The removal of one surface atom as CF4(g) on 18.6 F/nm² adsorbed on the initially bare 4H-SiC (11-20) surface (1.07 nm² cell) was studied in rev-vdW-DF2//r²SCAN+rVV10 (remark: not checked against measurements; a rebuilt layer, which a real surface needn't reach; an upper bound), where its ΔE_rem (minimum over sites found, any ligands supplied by the surface) equals 6.27 eV.